DFT results

PBE+D3(BJ) gives La2CCl in R-3m (remark: doubtful: it includes the strain energy of another functional's geometry) an energy of formation of -1.12 eV/atom.